{"formula": "BiCoO(AsO4)", "sg": "P-1", "xc": "r2SCAN+U", "nearest-neighbour bond length d(As–O) [Å]": 1.68, "nearest-neighbour bond length d(Co–O) [Å]": 2.04, "nearest-neighbour bond length d(Bi–O) [Å]": 2.10}
{"formula": "diindium pentatelluride(I)", "xc": "r2SCAN+rVV10", "nearest-neighbour bond length d(In–Te) [Å]": 2.75, "minimum Te–Te interatomic distance [Å]": 2.91}
{"formula": "ZrY5N6", "sg": "No. 12", "xc": "r2SCAN", "nearest-neighbour bond length d(Zr–N) [Å]": 2.32, "nearest-neighbour bond length d(Y–N) [Å]": 2.40}
{"formula": "ordered CaI1.5Br0.5", "sg": "No. 164", "xc": "r2SCAN+rVV10", "nearest-neighbour bond length d(Ca–Br) [Å]": 2.93, "nearest-neighbour bond length d(Ca–I) [Å]": 3.12}